First-principles data

Compound  Symmetry  Case  Functional  DOS within ~0.2 eV of E_F [states/eV per atom]
ZnAl₂PbO₆  P-6m2  cell parameters taken from ZnSc₂PbO₆  GGA-PBE  0.223